| crystal | system | theory | remark | mean d(M–O_3c) at the P⁺ surface [angstrom] | mean Bader partial charge on oxygen atoms bridging 3 cations at the face toward which the polarization points [e] | average M–OH bond length for OH attached to 1 metal center at the P+ surface [angstrom] | mean atoms-in-molecules (AIM) charge of OH linked to 1 cation on the positively poled face [e] | mean metal–OH distance for OH bonded to 2 metal atoms at the positive polar face [angstrom] | mean Bader charge on OH bonded to 2 cations at the positive polar face [e] |
|---|---|---|---|---|---|---|---|---|---|
| a free-standing (101) film of 4 cation layers cut from polar orthorhombic (Pca21) Hf0.5Zr0.5O2 | polar axis c, Hf and Zr in alternate planes, with 3 H2O taken up on each face and 1 × (H⁺ taken off on the positive face and H⁺ added on the negative face) per 37 Å² cell | r2SCAN+rVV10 | not checked against measurements | 2.09 | -1.32 | 2.00 | -0.67 | 2.20 | -0.69 |